According to r²SCAN+rVV10, tetragonal Li₅Cl₄Br (space group I4/mmm) has a volume of 17.2 Å³ per atom.
According to WC, tetragonal Li₄PbSe₂I₂ (space group P4/mmm) has a mean electron mass of 0.27 electron masses.
According to DFT-PBEsol, rhombohedral cadmium tin phosphide (space group R3m) has a lattice constant a of 4.167 Å, a lattice constant c of 20.21 Å, a density of 4.805 g/cm³, a mean distance to the nearest neighbour of 2.500 Å, a shortest distance from Cd to its first shell of neighbours of 2.485 Å and a longest distance from Cd to its first shell of neighbours of 2.626 Å. In the lab, CdSnP2 (chalcopyrite, I-42d) shows a density of 4.853 g/cm³ (X-ray).
According to DFT-PBEsol, hexagonal LaCu₂ (space group P6/mmm) (remark: without LO-TO splitting) has a top optical phonon of 193 cm⁻¹.
At the DFT-PBE level, hexagonal ZnCdAsCl (space group P-6m2) (remark: doubtful: it includes the strain energy of another functional's geometry) shows an energy of formation of -0.27 eV per atom.
According to WC, wurtzite zinc oxide (biaxially strained by +1.5% in the (0001) plane) has a lowest optical phonon at the zone centre (negative if imaginary) of 110.2 cm⁻¹.
According to r²SCAN+D3(BJ), Hf2CO2 (space group I4/mmm) has a volume of 15.3 Å³ per atom.
At the DFT-PBEsol level, trigonal PtNi₂ (space group P-3m1) shows an energy of formation of 0.01 eV per atom.